Calculated properties

Formula, Symmetry, System, Functional, Result
ruthenium boride RuB, P6̄m2, (112̄0) in-plane biaxial strain of +1.2%, HSE06 hybrid DFT, lowest optical phonon at the zone centre (negative if imaginary) 520.8 cm⁻¹
F₄SbTl, C2, -, HSE06 hybrid DFT, lowest optical phonon at the zone centre (negative if imaginary) 39.01 cm⁻¹
manganese antimonide MnSb₂, Pnnm, -, PET-OMat-S (machine-learned potential), lowest optical phonon at the zone centre (negative if imaginary) 61.02 cm⁻¹
MoS₅Se₃V₃, P3m1, same cell size and shape as W₃MoS₅Se₃, r2SCAN+D3(BJ), lowest optical phonon at the zone centre (negative if imaginary) 17.08 cm⁻¹
Sr3Ga4, Immm, -, HSE06 hybrid DFT, lowest optical phonon at the zone centre (negative if imaginary) 59.23 cm⁻¹
Hg3NCl3, Pm, -, r2SCAN meta-GGA, lowest optical phonon at the zone centre (negative if imaginary) 19.63 cm⁻¹
cadmium tin selenide Cd₄SnSe₅, I4/mmm, same cell size and shape as Cd₄SnS₅, GGA-PBEsol, lowest optical phonon at the zone centre (negative if imaginary) 31.38 cm⁻¹
YWO4, Cmmm, -, BEEF-vdW, lowest optical phonon at the zone centre (negative if imaginary) -27.12 cm⁻¹
ordered Ga₀.₇₅Al₀.₂₅P₀.₂₅As₀.₇₅, Amm2, (001) in-plane biaxial strain of +0.75%, PBEsol+D3(BJ), lowest optical phonon at the zone centre (negative if imaginary) 56.49 cm⁻¹
ordered Cs₀.₅Rb₁.₅KAs, P3m1, uniaxial strain ∥ [0001]: -2%, r2SCAN meta-GGA, lowest optical phonon at the zone centre (negative if imaginary) 37.13 cm⁻¹
Ba2SrZn, P4mm, -, PET-OMAD-S (machine-learned potential), lowest optical phonon at the zone centre (negative if imaginary) 38.68 cm⁻¹
MnAu₅ intermetallic, P6̄2m, -, PET-OMat-S (machine-learned potential), lowest optical phonon at the zone centre (negative if imaginary) 48.51 cm⁻¹
chalcopyrite MgN₂Si, -, -, SOGGA, lowest optical phonon at the zone centre (negative if imaginary) 288.7 cm⁻¹
ordered Mg₀.₅Zn₀.₂₅Cd₀.₂₅Te, Pm, -, r2SCAN meta-GGA, lowest optical phonon at the zone centre (negative if imaginary) 34.11 cm⁻¹; mean electronic relative permittivity 6.108; long-wavelength refractive index (mean over directions) 2.471
Fr2ZnCdI6, P-3m1, -, PET-MAD-S 1.6 (machine-learned potential), lowest optical phonon at the zone centre (negative if imaginary) 23.72 cm⁻¹
AsB₃InSb₃, P3m1, -, PET-MAD-S 1.6 (machine-learned potential), lowest optical phonon at the zone centre (negative if imaginary) 18.78 cm⁻¹
chalcopyrite ZnSnAs2, I-42d, -1.6% uniaxial strain along [001], r2SCAN meta-GGA, lowest optical phonon at the zone centre (negative if imaginary) 65.28 cm⁻¹
SiSn, P63mc, +1% biaxial strain in the (0001) plane, r2SCAN meta-GGA, lowest optical phonon at the zone centre (negative if imaginary) 30.39 cm⁻¹
S₅SeTi₂Zr, Cm, same cell size and shape as ZrSn₂S₅Se, rVV10, lowest optical phonon at the zone centre (negative if imaginary) -94.92 cm⁻¹
CGeSi₃Sn₅, Cm, pressure: 0.5 GPa, GGA-PBEsol, lowest optical phonon at the zone centre (negative if imaginary) 49.02 cm⁻¹
lead titanium oxide PbTiO₃, P2₁/m, -, r2SCAN meta-GGA, lowest optical phonon at the zone centre (negative if imaginary) 44.80 cm⁻¹
IrAg₂Cu₃ intermetallic, P2/m, -, GGA-PBEsol, lowest optical phonon at the zone centre (negative if imaginary) 59.38 cm⁻¹
Ba₂AgCuBi₂ intermetallic, P6̄m2, -, MACE-MPA-0 (machine-learned potential), lowest optical phonon at the zone centre (negative if imaginary) 45.70 cm⁻¹
Ca2CuSi, Fm-3m, -, PET-OMAD-S (machine-learned potential), lowest optical phonon at the zone centre (negative if imaginary) 70.46 cm⁻¹